Simulation summary

| compound | symmetry | system | method | result |
|---|---|---|---|---|
| Ba8 Hf3 O24 Zr5 | Pm-3m | - | HSE06 | bandgap calculated with spin–orbit coupling (SOC) 4.80 eV |
| Nb2 Ti2 V3 Zn5 | P-6m2 | - | r2SCAN | density ρ 7.08 g/cm^3; decomposition energy (negative if stable) 38 meV per atom; cohesive energy 3.78 eV/atom; density of states at the Fermi energy 0.84 per eV per atom |
| Bi4 Te1 | Cm | ISPIN = 1 | r2SCAN+rVV10 | computed band gap 0.00 eV |
| In1 Ir1 Na2 S4 | R-3m | - | r2SCANh | computed direct band gap 2.49 eV; density ρ 5.24 g/cm^3; decomposition energy (negative if stable) 20 meV per atom |
| Cr1 O6 Ti1 U1 | P312 | - | HSE06 | computed direct band gap 3.48 eV |
| Cs4 O1 Rb2 | I4/mmm | - | r2SCAN | net spin moment 0.05 μB/atom |
| NbSbO4 | Pna21 | - | r2SCAN+rVV10 | bulk modulus B_0 84 GPa |
| Ag1 Au6 Cu6 | I4/mmm | - | r2SCAN | V/N 14.7 Å^3/atom |